| compound | case | functional | remark | result |
|---|---|---|---|---|
| niobium–cesium neutral-atom pair in isolation | head-on approach along the lowest potential curve found, at the stated c.m. energy | scalar-relativistic PBE0 | not checked against measurements | distance of closest approach (at 1 eV) 2.295 Å; distance of closest approach (at 3 eV) 2.112 Å; distance of closest approach (at 10 eV) 1.841 Å; distance of closest approach (at 30 eV) 1.573 Å; distance of closest approach (at 100 eV) 1.265 Å; distance of closest approach (at 300 eV) 0.980 Å |
| aluminum–indium neutral-atom pair in isolation | head-on approach along the lowest potential curve found, at the stated c.m. energy | scalar-relativistic MP2 | not checked against measurements | distance of closest approach (at 1 eV) 1.975 Å; distance of closest approach (at 3 eV) 1.833 Å; distance of closest approach (at 10 eV) 1.581 Å; distance of closest approach (at 30 eV) 1.299 Å; distance of closest approach (at 100 eV) 1.014 Å; distance of closest approach (at 300 eV) 0.780 Å |
| an isolated pair of neutral Co and Zr atoms | lowest electronic state found, head-on collision, by centre-of-mass energy | scalar-relativistic MP2 | not checked against measurements; less sure, as one determinant describes the pair poorly; far from CCSD(T), as second order isn't enough | distance of closest approach (at 30 eV) 1.187 Å |
| argon–zinc neutral-atom pair in isolation | head-on approach along the lowest potential curve found, at the stated c.m. energy | scalar-relativistic LDA | not checked against measurements | distance of closest approach (at 1 eV) 2.181 Å; distance of closest approach (at 3 eV) 1.849 Å; distance of closest approach (at 10 eV) 1.513 Å; distance of closest approach (at 30 eV) 1.237 Å; distance of closest approach (at 100 eV) 0.943 Å; distance of closest approach (at 300 eV) 0.709 Å |
| nitrogen–krypton neutral-atom pair in isolation | head-on approach along the lowest potential curve found, at the stated c.m. energy | scalar-relativistic PBE0 | not checked against measurements | distance of closest approach (at 1 eV) 2.212 Å; distance of closest approach (at 3 eV) 1.721 Å; distance of closest approach (at 10 eV) 1.317 Å; distance of closest approach (at 30 eV) 1.081 Å; distance of closest approach (at 100 eV) 0.841 Å; distance of closest approach (at 300 eV) 0.615 Å |
| helium–silver neutral-atom pair in isolation | head-on approach along the lowest potential curve found, at the stated c.m. energy | scalar-relativistic Hartree-Fock | not checked against measurements | distance of closest approach (at 1 eV) 1.807 Å; distance of closest approach (at 3 eV) 1.454 Å; distance of closest approach (at 10 eV) 1.147 Å; distance of closest approach (at 30 eV) 0.892 Å; distance of closest approach (at 100 eV) 0.633 Å; distance of closest approach (at 300 eV) 0.4441 Å |
| oxygen–technetium neutral-atom pair in isolation | head-on approach along the lowest potential curve found, at the stated c.m. energy | scalar-relativistic CCSD(T) | not checked against measurements | distance of closest approach (at 1000 eV) 0.4398 Å |
| an isolated pair of neutral H and Se atoms | lowest electronic state found, head-on collision, by centre-of-mass energy | scalar-relativistic LDA | not checked against measurements | distance of closest approach (at 1000 eV) 0.1685 Å; distance of closest approach (at 3000 eV) 0.0873 Å |
| cesium–lanthanum neutral-atom pair in isolation | head-on approach along the lowest potential curve found, at the stated c.m. energy | scalar-relativistic r2SCAN | not checked against measurements; r2SCAN's free La atom has a configuration that isn't the lowest in CCSD(T) | distance of closest approach (at 1 eV) 2.584 Å; distance of closest approach (at 3 eV) 2.360 Å; distance of closest approach (at 10 eV) 2.050 Å; distance of closest approach (at 30 eV) 1.729 Å; distance of closest approach (at 100 eV) 1.366 Å |
| ruthenium–thallium neutral-atom pair in isolation | head-on approach along the lowest potential curve found, at the stated c.m. energy | scalar-relativistic Hartree-Fock | not checked against measurements | distance of closest approach (at 300 eV) 0.994 Å; distance of closest approach (at 1000 eV) 0.748 Å; distance of closest approach (at 3000 eV) 0.548 Å |
| osmium–gold neutral-atom pair in isolation | head-on approach along the lowest potential curve found, at the stated c.m. energy | scalar-relativistic CCSD(T) | not checked against measurements; lacks spin-orbit coupling, which matters here; less sure, as one determinant describes the pair poorly | distance of closest approach (at 1 eV) 2.033 Å; distance of closest approach (at 3 eV) 1.932 Å |
| beryllium–lanthanum neutral-atom pair in isolation | head-on approach along the lowest potential curve found, at the stated c.m. energy | scalar-relativistic ωB97M-V | not checked against measurements | distance of closest approach (at 1000 eV) 0.3836 Å; distance of closest approach (at 3000 eV) 0.2389 Å |
| an isolated pair of neutral N and Sc atoms | lowest electronic state found, head-on collision, by centre-of-mass energy | scalar-relativistic PBE0 | not checked against measurements | distance of closest approach (at 1 eV) 1.250 Å; distance of closest approach (at 3 eV) 1.199 Å; distance of closest approach (at 10 eV) 1.081 Å; distance of closest approach (at 30 eV) 0.923 Å; distance of closest approach (at 100 eV) 0.728 Å; distance of closest approach (at 1000 eV) 0.3414 Å |
| helium–cesium neutral-atom pair in isolation | head-on approach along the lowest potential curve found, at the stated c.m. energy | scalar-relativistic LDA | not checked against measurements | distance of closest approach (at 1 eV) 2.041 Å; distance of closest approach (at 3 eV) 1.728 Å; distance of closest approach (at 10 eV) 1.362 Å; distance of closest approach (at 30 eV) 1.022 Å; distance of closest approach (at 100 eV) 0.717 Å; distance of closest approach (at 300 eV) 0.4863 Å |
| an isolated pair of neutral Ne and Os atoms | lowest electronic state found, head-on collision, by centre-of-mass energy | scalar-relativistic r2SCAN | not checked against measurements; lacks spin-orbit coupling, which matters here | distance of closest approach (at 1 eV) 2.040 Å; distance of closest approach (at 3 eV) 1.767 Å; distance of closest approach (at 10 eV) 1.470 Å; distance of closest approach (at 30 eV) 1.218 Å; distance of closest approach (at 100 eV) 0.954 Å |
| an isolated pair of neutral Br and Hg atoms | lowest electronic state found, head-on collision, by centre-of-mass energy | scalar-relativistic LDA | not checked against measurements | distance of closest approach (at 1000 eV) 0.704 Å; distance of closest approach (at 3000 eV) 0.515 Å |